Computed values

With r²SCAN, we obtain for ZnAsP [P3m1] (on the lattice of ZnSbP) a density of states within about 0.2 eV of the Fermi level of 0.336 states/eV per atom and a mean Fermi velocity of 7.733 10⁵ m/s.

Calculations on Sr4TaNbN2O6 [Amm2] with HSE yield an onset of strong absorption (10 per μm) of 4.238 eV, a reflectance at 589 nm of 17.09 %, a refractive index at 589 nm of 2.386, an extinction coefficient at 589 nm of 0.217, a refractive index at 193 nm of 2.242 and an extinction coefficient at 193 nm of 0.843.

With mBJ, we obtain for Ruddlesden-Popper strontium orthostannate [I4/mmm, tetragonal] (at p = 3 GPa) an electron effective mass of 0.45 m_e.

Calculations on MnZn [P4/mmm, tetragonal] (constrained to the MnAl lattice) with WC yield a density of states within about 0.2 eV of the Fermi level of 0.785 states/eV per atom, a mean Fermi velocity of 3.782 10⁵ m/s, a spin polarisation near the Fermi level of -48.49 % and a largest spin moment on one atom of 2.952 μB. Experiment gives unstrained Mn0.50Zn0.50 (alloy, β1, CsCl type, Pm-3m) an ordered moment of 3.4 μB (for Mn, canted, total Mn moment, neutron diffraction).

Calculations on Hf2ZrTaS8 [P3m1, trigonal] (at p = 8 GPa) with r2SCAN+rVV10 yield a density of states within about 0.4 eV of the Fermi level of 0.224 states/eV per atom.

With GGA-PBEsol, we obtain for Ag2CdPbS3Te [Cm, monoclinic] an elastic Debye temperature of 163.6 K.

Calculations on H4MnNBr3 [P63] with GGA-PBEsol (remark: not the ground state) yield a volume of 17 Å³/atom.

Calculations on Sc4RuCo [I422] (at 6 GPa) with r²SCAN yield a volume of 18 Å³/atom.

Calculations on TiPtNiHg [I-4m2, tetragonal] with HSE (remark: doubtful: it includes the strain energy of another functional's geometry) yield a formation energy of -0.4 eV/atom.

With r²SCAN, we obtain for ordered Sn0.25Ge0.75 [R3m, rhombohedral] (at p = 1 GPa) a volume of 25 Å³/atom.

With HSE, we obtain for YAlTa2O8 [P2] a theoretical band gap of 5.3 eV.

With MACE-MPA-0 (machine-learned potential), we obtain for MoPd4 [I4/m] (+1% biaxial strain in the (001) plane) an energy relative to the unstrained cell of 1.773 meV/atom and a mean in-plane stress, positive in tension of 1.816 GPa.

Calculations on Co2PdPtNi5 [P-1] (P-1 order with 0% unlike pairs) with r²SCAN yield a density of 11.20 g/cm³, a mean distance to the nearest neighbour of 2.471 Å, a lattice constant a of 5.677 Å, a lattice constant b of 6.740 Å and a lattice constant c of 6.765 Å.

With HSEsol, we obtain for Ba8Sn3GeP8 [P1, triclinic] (-1.6% biaxial strain parallel to (001)) a theoretical band gap of 0.8 eV.

With r²SCAN, we obtain for CaAg2 [Imma, orthorhombic] (+1% biaxial strain parallel to (001)) (remark: doubtful: the k-mesh, or the interpolation on it, may be too coarse) a density of states within about 0.2 eV of the Fermi level of 0.372 states/eV per atom.

Calculations on hexagonal germanium dioxide (-3% [0001] uniaxial strain) with DFT-LDA yield a theoretical band gap of 3.5 eV. In the lab, unstrained GeO2 (hexagonal, quartz type, P3121) shows a band gap of 6.6 eV.

Calculations on SrMn2Te3 [P-3m1, trigonal] with HSE (remark: not the ground state) yield a magnetic moment of 1.7 μB/atom.

Calculations on alpha-niobium dioxide [I4_1/a, tetragonal] (-1% biaxial strain parallel to (001)) with GGA-PBEsol yield a theoretical band gap of 0.5 eV. In experiments on unstrained NbO2 (I41/a), the band gap is 0.88 eV.

With r²SCAN, we obtain for Ba2AuN [R3m, rhombohedral] a volume of 28 Å³/atom.

With BEEF-vdW, we obtain for Ta7Ni [Im-3m, cubic] a Poisson's ratio (Hill average) of 0.371, a longitudinal speed of sound in a polycrystal of 4.118 km/s, a transverse speed of sound in a polycrystal of 1.866 km/s and an elastic Debye temperature of 241.5 K.

Calculations on WC-type zirconium monotelluride (-3% [1-100] uniaxial strain) with v2-sregTM yield a density of states within about 0.2 eV of the Fermi level of 0.142 states/eV per atom.

Calculations on GeSi5 [C222, orthorhombic] (+3% biaxial strain parallel to (001)) with GGA-PBEsol yield a volume of 21 Å³/atom.

With HSE12s, we obtain for TaPd6Zn [P4/mmm] (at 6 GPa) a volume of 14 Å³/atom.

Calculations on SnMgSeTe [P6_3mc, hexagonal] with r2SCANh yield a theoretical band gap of 1.4 eV.